According to r²SCAN+U, monoclinic CuCo<sub>3</sub>O<sub>4</sub> (C2/m) has a magnetisation of 0.30 T and a lead of parallel spins over the best other order of -30 meV per magnetic atom.
According to r²SCAN+rVV10, Cr2WSe5 (P-3) (remark: the magnetic order is undecided) has a magnetisation of 0.43 T and a size of the spin polarisation at Fermi level of 71 %.
Experimentally, Fe2Co2B (amorphous) has a saturation magnetisation of 1.499 T. At the DFT-r2SCAN level, orthorhombic Fe<sub>2</sub>Co<sub>2</sub>B (Pmmn) shows a magnetisation of 1.73 T, a size of the spin polarisation at Fermi level of 7 % and a lead of parallel spins over the best other order of -5 meV per magnetic atom.
At the r²SCAN+U level, triclinic Ni<sub>2</sub>InGaO<sub>5</sub> (P-1) shows a magnetisation of 0.00 T and a lead of parallel spins over the best other order of -62 meV per magnetic atom.
According to DFT-r2SCAN, tetragonal Co<sub>4</sub>Ni<sub>4</sub>Pd (I4/mmm) has a magnetisation of 1.22 T, a size of the spin polarisation at Fermi level of 71 % and a lead of parallel spins over the best other order of 101.8 meV per magnetic atom.
At the DFT-r2SCAN level, monoclinic Cd<sub>3</sub>InCr<sub>8</sub>AsSe<sub>3</sub>S<sub>12</sub> (Pm) shows a magnetisation of 0.49 T and a lead of parallel spins over the best other order of 6 meV per magnetic atom.
At the r²SCAN+U level, double perovskite Ca<sub>2</sub>FeOsO<sub>6</sub> (P2<sub>1</sub>/c) shows a magnetisation of 0.20 T and a lead of parallel spins over the best other order of 9 meV per magnetic atom.
According to r²SCAN+U, cubic Sr<sub>2</sub>MnZrO<sub>6</sub> (Fm-3m) has a magnetisation of 0.00 T.
At the DFT-r2SCAN level, orthorhombic Al<sub>2</sub>IrO<sub>5</sub> (Pnna) shows a magnetisation of 0.00 T and a lead of parallel spins over the best other order of -12 meV per magnetic atom.
According to DFT-r2SCAN, tetragonal IrVO<sub>4</sub> (I4<sub>1</sub>md) has a magnetisation of 0.00 T.
At the DFT-HSE06 level, cubic Rb<sub>2</sub>ThIrO<sub>6</sub> (Fm-3m) shows a magnetisation of 0.00 T.
At the r²SCAN+U level, hexagonal NiAlTaO<sub>6</sub> (P6<sub>3</sub>22) shows a magnetisation of 0.00 T.